DFT results

We ran DFT-PBEsol on Ta4CoP (space group P4/mcc) and found that its density of electronic states g(E) within roughly 0.4 eV on either side of the Fermi level is 0.737 states/eV per atom.

We ran HSEsol on Mo on the Ta site in Ti3Ta2C4 (space group No. 12) (1 in 6) and found that its density of electronic states g(E) within roughly 0.4 eV on either side of the Fermi level is 0.268 states/eV per atom.

When Sr on the Ba site (6-fold site) in Ba8AuN2 (space group No. 12) (12.5% Sr) is calculated with DFT-HSE06, the density of electronic states g(E) within roughly 0.4 eV on either side of the Fermi level is 0.685 states/eV per atom.

When Mn2ReCdGe2 (space group No. 66) is calculated with DFT-PBEsol, the density of electronic states g(E) within roughly 0.4 eV on either side of the Fermi level is 0.822 states/eV per atom, the DOS spin polarization near EF is 2.88 %, the polycrystalline shear modulus in the Voigt-Reuss-Hill approximation is 68.38 GPa, the Hill-averaged Young's modulus is 174.4 GPa, the maximum zone-centre vibrational frequency of the computational cell is 297.2 cm⁻¹ and the largest atomic spin magnetic moment is 2.369 μ_B.

We ran rev-vdW-DF2 on Hf7ZrN8 (space group P-1) and found that its density of electronic states g(E) within roughly 0.4 eV on either side of the Fermi level is 0.308 states/eV per atom.

We ran HISS on a neutral Hf antisite on the Rh site in Ti2Ni-type Hf2Rh (24-atom cell) and found that its density of electronic states g(E) within roughly 0.4 eV on either side of the Fermi level is 0.586 states/eV per atom.

We ran DFT-PBEsol on Bi substituting for Ta in L12 TaCo3 (space group Pm-3m) (1 in 8) and found that its density of electronic states g(E) within roughly 0.4 eV on either side of the Fermi level is 1.143 states/eV per atom.

We ran DFT-PBEsol on Sc4Pd2CuGa (space group No. 166) and found that its density of electronic states g(E) within roughly 0.4 eV on either side of the Fermi level is 0.712 states/eV per atom.

When neutral H at an interstitial site in NiCu6Zn (space group No. 123) (32-atom cell) is calculated with DFT-PBEsol, the density of electronic states g(E) within roughly 0.4 eV on either side of the Fermi level is 0.346 states/eV per atom.

We ran DFT-r2SCAN on Ga substituting for Mn in MnB2 (space group P6/mmm) (1 in 8) (remark: not the ground state; doubtful: it relaxed to a cell whose proportions differ from the given one's by over 8%) and found that its density of electronic states g(E) within roughly 0.4 eV on either side of the Fermi level is 0.373 states/eV per atom, its DOS spin polarization near EF is 51.13 %, its total magnetic moment per cell is 22.25 μ_B and its largest atomic spin magnetic moment is 3.279 μ_B.

When La2RhBi4 (space group No. 115) is calculated with DFT-PBEsol, the density of electronic states g(E) within roughly 0.4 eV on either side of the Fermi level is 0.730 states/eV per atom.

When Al substituting for Pt (site 3 of 4) in Pt9InSn2 (space group P4/mmm) (1 in 36) is calculated with vdW-DF2, the density of electronic states g(E) within roughly 0.4 eV on either side of the Fermi level is 0.350 states/eV per atom.

We ran SOGGA on Ba2Sr2TiCoO8 (space group No. 38) (remark: doubtful: the average over energy may be far from the value at the Fermi level itself, and can even change the other way) and found that its density of electronic states g(E) within roughly 0.4 eV on either side of the Fermi level is 0.323 states/eV per atom.

When the neutral In vacancy in Zr6PtIn (space group No. 200) (32-atom cell) is calculated with r2SCAN+SOC, the density of electronic states g(E) within roughly 0.4 eV on either side of the Fermi level is 1.050 states/eV per atom.

We ran HSE12s+SOC on BaRhAl6 (space group No. 123) and found that its density of electronic states g(E) within roughly 0.4 eV on either side of the Fermi level is 0.317 states/eV per atom.

When a neutral Pt-on-Ir antisite in CaIrPtSi2 (space group P4/nmm) (30-atom cell) is calculated with DFT-HSE06, the density of electronic states g(E) within roughly 0.4 eV on either side of the Fermi level is 0.276 states/eV per atom.

We ran DFT-PBEsol on a neutral Pd antisite on the Al site in Pd5Al2 (space group No. 2) (28-atom cell) and found that its density of electronic states g(E) within roughly 0.4 eV on either side of the Fermi level is 0.477 states/eV per atom.

We ran rVV10 on LuTi15Co16 (space group No. 225) and found that its density of electronic states g(E) within roughly 0.4 eV on either side of the Fermi level is 1.052 states/eV per atom, its DOS spin polarization near EF is 21.97 % and its largest atomic spin magnetic moment is 0.957 μ_B.

When a neutral Mn-on-Au antisite (site 1 of 3) in MnAu3 (space group Fmmm) (32-atom cell) is calculated with DFT-r2SCAN, the density of electronic states g(E) within roughly 0.4 eV on either side of the Fermi level is 0.314 states/eV per atom, the DOS spin polarization near EF is -5.10 %, the total magnetic moment per cell is 4.032 μ_B and the largest atomic spin magnetic moment is 4.425 μ_B.

When a neutral Se vacancy (site 1 of 2) in Sc6SiAs2Se3 (space group C2/m) (36-atom cell) is calculated with DFT (LDA), the density of electronic states g(E) within roughly 0.4 eV on either side of the Fermi level is 0.392 states/eV per atom.

When Zn substituting for Al in TiAlN2 (space group I-42d) (1 in 8) is calculated with HISS+SOC (remark: doubtful: the cells may differ in a second way, such as a distortion that only some of them made, so their differences needn't come from the stated change), the density of electronic states g(E) within roughly 0.4 eV on either side of the Fermi level is 0.186 states/eV per atom.

When Sn on the Al site in Rh4Al (space group No. 87) (16.7% Sn) is calculated with r2SCAN+D3(BJ), the density of electronic states g(E) within roughly 0.4 eV on either side of the Fermi level is 0.903 states/eV per atom.

When Al on the Ge site (site 3 of 3) in Sr2PtCu3Ge4 (space group No. 21) (1 in 12) is calculated with HSEsol, the density of electronic states g(E) within roughly 0.4 eV on either side of the Fermi level is 0.325 states/eV per atom.

When MgLa2Zn3 (space group P4/mmm) is calculated with DFT-r2SCAN, the density of electronic states g(E) within roughly 0.4 eV on either side of the Fermi level is 0.708 states/eV per atom, the C11 is 50.30 GPa, the C12 is 37.33 GPa, the C13 is 47.80 GPa and the C44 is 28.51 GPa.